{"compound": "Ru(0001) (clean surface)", "system": "reaction MoO2Cl2 → MoO2Cl2* (between the inhibitors) at a full inhibitor layer of trimethoxy(propyl)silane (bound by Si(nPr)(OMe)3 → SiC6H15O3* + ½ H2; 1.9 per nm²), 1.57 nm² surface unit cell, gas-phase pressure of 10 Pa", "method": "transition-state theory on rev-vdW-DF2//r2SCAN+rVV10", "remark": "not checked against measurements; from a constrained structure, not a true saddle; the adsorbed precursor is ionized, so this holds only at about one per cell; the inhibitors move aside, over an unknown barrier; the product can fall back, so it assumes a further step that takes 1 s; the top may be a constrained point on the way into the layer; with estimated vibrations", "log10 of the site-normalized net reaction rate in s⁻¹ at 250 °C, with competing channels neglected": -0.7, "log10 of the site-normalized net reaction rate in s⁻¹ at 400 °C, with competing channels neglected": -2.8, "log10 of the site-normalized net reaction rate in s⁻¹ at 550 °C, with competing channels neglected": -4.7}
{"compound": "Ge(110) covered with hydrogen except at the reacting site", "system": "band of the S-H stretch of SH bonded to Ge (one mode per cell) at the reacting site after the step H2S(g) → SH* + H* (at two bonded surface atoms (bare Ge and bare Ge)), in-plane cell area of 1.4 nm²", "method": "r2SCAN+rVV10", "remark": "the product may have lower forms", "band position (harmonic approximation) [cm^-1]": 2651, "Morse-corrected vibrational frequency [cm^-1]": 2542, "ω_harm (D in place of H) [cm^-1]": 1904}
{"compound": "wurtzite ZnO", "space_group": "P63mc", "system": "Cr on Zn's site, charge +2, spin 1, about C3v symmetry, nucleus: Zn with 4 O at 1.94 to 2.11 Å, 3.27 Å from the atom with the most spin, mean of 9 alike", "method": "DD-PBE0 on HSE06 geometries", "eQV_zz/h (⁶⁷Zn) [MHz]": 23.9, "net unpaired spin inside the atomic Voronoi polyhedron [electrons]": 0.003}
{"compound": "elementary step CHCHCHCHCH* → CHCHCCHCH* + H* over the silicon-terminated (021) facet of C49-phase TiSi2 (axis convention a < c < b)", "method": "optB88-vdW//rev-vdW-DF2", "remark": "not checked against measurements", "reaction energy for separately adsorbed reactants and products [eV]": -0.90}
{"compound": "low-density amorphous InGaZnO4 (5.53 g/cm³)", "system": "Zn atom (bonded to 4 O; 3.69 Å from the defect) at an O vacancy holding two H (charge 0; as two H on metals; the missing O was bonded to 4 In; nearest metals In at 2.1 Å, In at 2.3 Å, In at 2.3 Å, In at 2.5 Å and Zn at 3.5 Å)", "method": "r2SCAN", "remark": "not checked against measurements; a learned potential made the glass; the structure isn't a minimum in HSE06; with the core hole its sign may differ", "Zn 1s binding energy shift in the initial-state approximation, relative to the Zn mean in the pristine film [eV]": -0.16, "initial-state ΔBE(Zn 1s) vs. the same atom without the defect [eV]": -0.08}
{"compound": "isolated neutral Li–F diatomic system", "system": "positive sign corresponds to δ+ on F, lowest electronic state obtained", "method": "scalar-relativistic r2SCAN", "dipole moment μ at an interatomic distance of 0.05 Å [D]": 0.31, "dipole moment μ at an interatomic distance of 0.07 Å [D]": 0.68, "dipole moment μ at an interatomic distance of 0.1 Å [D]": 1.09, "dipole moment μ at an interatomic distance of 0.125 Å [D]": 1.61, "dipole moment μ at an interatomic distance of 0.15 Å [D]": 2.86, "dipole moment μ at an interatomic distance of 0.2 Å [D]": 5.28}
{"compound": "hydroxylated rutile SnO2(110), with 4.7 terminal OH and 4.7 bridging OH per nm², after replacing 7.0 OH per nm² by F", "system": "surface area of 1.29 nm² per cell", "method": "rev-vdW-DF2//r2SCAN+rVV10", "remark": "sensitive to the slab's thickness", "E_vac(modified) − E_vac(unmodified), each relative to the potential deep in the slab [eV]": 1.74}
{"compound": "a Si dangling bond (backed by three Si) with added F near the interface of HfO2 on Si(001)", "system": "0.7 Å into the Si from interface 2, the lower (001) face of Si against HfO2", "method": "HSE06", "remark": "one site in one model; the passivant also bonds to other atoms", "net spin magnetic moment in charge state 0 [μB]": 0.00, "shortest bond length of the F atom, to Si, charge state 0 [angstrom]": 1.717, "intrinsic atomic orbital charge, F atom, q = 0 [e]": -0.50}
{"compound": "Al substituting for Ni at the (110) twin boundary in MnP-type NiSi", "system": "1.47 solute atoms per nm²", "method": "LAK + Landauer transport", "remark": "the same calculation in r2SCAN missed its lab check on pure metals' clean boundaries; may not be converged", "solute-induced increase in specific grain boundary resistance [fΩ m²]": 0.040, "RA product [fΩ m²]": 1.23, "average electron reflection coefficient [%]": 42.4, "Landauer conductance per unit cross-sectional area [×10¹⁵ S/m²]": 0.3453}
{"compound": "reaction MoH2Cp2* → MoHCp2* + H* on Mo(110) precovered with 11.4 NH per nm²", "system": "in-plane cell area 1.75 nm²", "method": "RPBE//rev-vdW-DF2", "remark": "it binds differently on the clean surface", "transition-state energy relative to that on the clean surface, both referenced to the gas phase [eV]": 5.15}
{"compound": "H-doped 180° (010) domain wall (H on the O site) in the polar orthorhombic Pca2_1 phase of Hf0.5Zr0.5O2", "system": "for a defect in the +1 charge state on the 3-fold oxygen site at (0.25, 0.75, 0.25) of the nonpolar parent cell, one per 53 Å² of wall, cation layers alternating along c, tetragonal distortion unreversed, polar layers in registry, wall advancing without O leaving its cation tetrahedron", "method": "HSE06 on r2SCAN+rVV10 geometries", "remark": "not checked against measurements; uncorrected for its images' field, which can attract the wall", "easier-direction activation barrier for a domain-wall step across the defect [eV]": 0.055, "activation energy for the domain wall to step through the defect (harder direction) [eV]": 0.070, "highest overall energy barrier for domain-wall motion past the defect in the easier direction [eV]": 0.191, "Ea for domain-wall motion past the defect (overall, hard direction) [eV]": 0.204}
{"compound": "reaction Ta(N(CH3)2)3(NH3)* → Ta(N(CH3)2)2(NH3)* + N(CH3)2* on N-terminated ε-TaN(10-11)", "method": "r2SCAN+rVV10//rev-vdW-DF2", "remark": "this method puts whole depositions too far uphill", "reaction energy for separately adsorbed reactants and products [eV]": -1.05}
{"compound": "the reaction SiCl2CH2CHCH2* → SiClCH2CHCH2* + Cl* on Si-terminated PtSi(011) (axes b < a < c)", "method": "rev-vdW-DF2", "remark": "this method missed its lab check", "activation energy from the adsorbed reactant [eV]": 0.11}
{"compound": "pyridine adsorbed on Si(111), with one CH3 on each top Si atom", "system": "non-dissociative adsorption, θ = 0.87 nm⁻²", "method": "HSE06-D3//r2SCAN+rVV10", "remark": "not checked against measurements", "adsorption energy (negative if bound) [eV]": -0.35}
{"compound": "HfO2:Pb (Pca2₁, 3.12% cation-site substitution, 1.56% of O sites vacant for charge balance)", "system": "unstressed, a single quasi-random Hf31PbO63 supercell, uniform P reversal in which polar and spacer layers trade places", "method": "r2SCAN", "remark": "not checked against measurements; another path to the same state is lower", "polarization switching barrier [meV per formula unit]": 70.6}
{"compound": "nickel monoaluminide (NiAl)", "space_group": "Pm-3m", "system": "solute Zr atoms, rich limits from the elemental reference phases or the onset of spontaneous vacancy formation, neglecting secondary compound phases", "method": "optB86b-vdW on r2SCAN geometries", "remark": "the same calculation in r2SCAN missed its lab check; this route is in doubt", "equilibrium activation energy for diffusion by the Ni vacancy mechanism, relative to its most stable site (Ni-rich limit) [eV]": 6.37, "equilibrium activation energy Q for diffusion via Al vacancies in the Ni-rich limit, measured from its lowest-energy site [eV]": 2.30, "equilibrium activation energy Q for diffusion via Ni vacancies in the Al-rich limit, measured from its lowest-energy site [eV]": 3.18, "equilibrium activation energy for diffusion by the Al vacancy mechanism, relative to its most stable site (Al-rich limit) [eV]": 3.37}
{"compound": "aluminum arsenide (AlAs)", "space_group": "F-43m", "system": "intrinsic SF on (111), 2% biaxial compressive strain in the plane", "method": "HSE06 on r2SCAN geometries", "remark": "not checked against measurements", "fault energy per unit area [mJ/m²]": 14.8}
{"compound": "zinc blende gallium arsenide", "space_group": "F-43m", "system": "interstitial nickel", "method": "DD-RSH-CAM", "remark": "a lower state may be missing; a further charge may be stable; this method missed its lab check", "highest thermodynamically stable charge state [e]": 2, "lowest stable charge state [e]": 0.00}
{"compound": "gaseous [Bi(OiPr)3]2", "method": "PBE0-D3(BJ)", "shortest Bi-O bond length (center to ligand) [angstrom]": 2.053, "longest Bi-O bond length, centre to ligand [angstrom]": 2.625, "intrinsic atomic orbital charge on the central Bi [e]": 1.48, "QTAIM charge on the central Bi [e]": 1.87, "through-space distance between the two central atoms [angstrom]": 3.924}
{"compound": "β-silicon nitride", "space_group": "P6_3/m", "system": "arsenic substitutional on nitrogen, N sublattice position coordinated by 3 Si atoms, mean separation 1.74 Å, total spin magnetization 0 μB (charge state 0), 1 μB (charge state -1)", "method": "r2SCAN", "remark": "one charge is never the lowest (negative U); such values missed their lab check", "reorganization energy in charge state 0, from the optimized geometry of charge state -1 [eV]": 1.86, "Huang–Rhys factor on the q = 0 potential energy surface, starting from the q = -1 structure": 39, "effective vibrational energy ħΩ of the charge 0 state along the 0/-1 configuration coordinate [meV]": 45, "effective vibrational energy ħΩ of the charge -1 state along the 0/-1 configuration coordinate [meV]": 45, "photoluminescence linewidth at 0 K for recombination of a valence-band hole with the defect in charge state -1 [eV]": 0.73}
{"compound": "wurtzite-structure GaN with 16.7% of its cation sites occupied by B", "system": "(0001) film, biaxial strain ε = +3%, one quasi-random cation arrangement in a Ga40B8N48 cell", "method": "r2SCAN+rVV10", "remark": "not checked against measurements", "thickness-mode electromechanical coupling coefficient kt² [%]": 3.1}
{"compound": "Ni→Al substitution (Ni in place of Al) at the Σ3 (112)[1-10] symmetric tilt GB in CsCl-structure RuAl", "system": "substitutional at an Al site 1.4 Å from the GB plane, one solute per 0.87 nm²", "method": "r2SCAN", "remark": "not checked against measurements; a lower, rearranged form isn't counted; the host has moments that may be an artifact", "energy change on moving the solute from a substitutional site in bulk RuAl to the segregation site [eV]": -0.23}
{"compound": "hydroxylated (-111) surface of monoclinic HfO2 with 2.3 terminal OH/nm² and 2.3 bridging OH/nm²", "system": "band of the bend of OH bonded to Hf (one mode per cell) at the reacting site before the step O-H* + SiMe3(NMe2) → O-SiMe3* + HNMe2, in-plane cell area of 1.3 nm²", "method": "r2SCAN+rVV10", "remark": "not checked against measurements", "IIR per cell (E ⊥ surface) [km/mol]": 26}
{"compound": "the aqueous cleavage of the Si-N bond of Si(NHSiH3)2(NH2)-NH2 (a cluster model of silicon nitride) by water (helped by H2PO4⁻)", "system": "3 further explicit waters, etchant at 1 mol/L, associative path", "method": "r2SCAN-D4/SMD//B3LYP-D4", "remark": "this method missed its lab check; in ωB97M-V/SMD it lies below a neighboring minimum, so is no barrier from that side", "ΔG(isolated reactants → H-transfer TS4) at 25 °C [kJ/mol]": -17.2}
{"compound": "TiF4* + AlH3* -> AlH3F* + TiF3* on Al-terminated Al3Ti (110)", "method": "harmonic transition-state theory on rev-vdW-DF2", "remark": "this method missed its lab check on barriers", "log10 of the forward rate constant in site⁻¹ s⁻¹ at 200 °C and unit coverages": 2.3, "log10 of the forward rate constant in site⁻¹ s⁻¹ at 300 °C and unit coverages": 4.2, "log10 of the forward rate constant in site⁻¹ s⁻¹ at 400 °C and unit coverages": 5.5, "log₁₀(k_−1/s⁻¹), reverse step, per site with θ = 1 for each reacting adsorbate, T = 300 °C": 8.7}
{"compound": "the aqueous reaction S(O)2(OH)(OOH) + SiH2(SiH3)2 → H2SO4 + SiH(OH)(SiH3)2", "system": "undissociated molecules at 1 mol/L in pure water, no explicit solvent", "method": "DLPNO-CCSD(T)/CBS//B3LYP-D4 plus ωB97M-V/SMD solvation", "remark": "checked against only a few measurements", "Gibbs free energy change for the reaction at 25 °C [kJ/mol]": -429.4}
{"compound": "amorphous oxide of In and Zn in the atomic ratio 1:1", "system": "O atom (bonded to 1 In and 2 Zn; 3.82 Å from the defect) at an O vacancy holding two H (charge +2; as one H on metal and a hydroxyl; the missing O was bonded to 4 In; nearest metals In at 1.9 Å, In at 2.2 Å, In at 2.3 Å, In at 2.3 Å and Zn at 3.5 Å)", "method": "LAK on r2SCAN geometries", "remark": "such values missed their lab check; a learned potential made the glass", "¹⁷O C_Q [MHz]": 2.75}
{"compound": "methylated amorphous SiO2 as a model for SiOCH, with 2.8 Si–CH3 nm⁻² and 1.4 OH nm⁻²", "system": "reaction [C4H9O3P]H* + RuO4 → [C4H9O3P]ORuO2(OH)* at a full inhibitor layer of butylphosphonic acid (bound by BuPO3H2 + OH* → PC4H10O3* + H2O; 0.7 per nm²), A = 1.45 nm² per cell", "method": "HSE06-D3(BJ)//r2SCAN+rVV10", "remark": "not checked against measurements; one patch of a glass that a learned potential made; the slab may have a lower form", "transition-state energy relative to the separated reactants [eV]": 0.58, "energy barrier with respect to the adsorbed state [eV]": 1.05, "final-state energy with products adsorbed, relative to reactants at infinite separation [eV]": -2.26}
{"compound": "O_i in amorphous Ga2O3", "system": "at the position where it settles into a peroxide moiety at charge 0, one O bridging Ga atoms at 1.88 and 2.08 Å, the other bridging Ga atoms at 1.88 and 2.01 Å", "method": "r2SCAN", "remark": "a learned potential made the glass; not checked against measurements, and a related check on crystals missed; a single hole may be bound too weakly; one site in one model; a lower form of another sort isn't counted", "effective two-electron correlation energy (U_eff) [eV]": -0.60}
{"compound": "bis(1-dimethylamino-2-methyl-2-propoxo)tin adsorbed on hydroxylated α-Al2O3(0001), with 15.3 bridging OH per nm²", "system": "non-dissociative adsorption, θ = 0.73 nm⁻²", "method": "r2SCAN+rVV10", "remark": "not checked against measurements; partly dissociated, with a bond stretched by over 18%", "adsorption energy (negative if bound) [eV]": -1.41}
{"compound": "an uncharged 180° domain wall in an SnS-type monolayer of SnSe", "system": "at +4% strain along the armchair axis with the other axis held, started between two rows, two walls per 6 cells", "method": "r2SCAN+rVV10", "remark": "not checked against measurements; the wall may be at a saddle, and functionals differ widely", "wall line energy γDW (negative values indicate a preference for stripes) [meV/Å]": 73.65, "max. polar off-centering between DWs divided by the monodomain value": 0.99}
{"compound": "P-doped amorphous SiO2 (PSG) with eight Si atoms for every P atom (simulation cell Si32P4O74)", "system": "reaction P=O + HF → P(F)-OH of one molecule with one P=O bond, at one 1.45 Å bond picked for a low product, with the attacked P bonded to 4 O, and the double bond's O to 1 P", "method": "PBE0-D3(BJ) on r2SCAN+rVV10 geometries", "remark": "not checked against measurements; the glass is a bond-switching model", "pre-reaction complex (PRC) formation energy from the free gas molecule and the empty glass host [eV]": -0.61}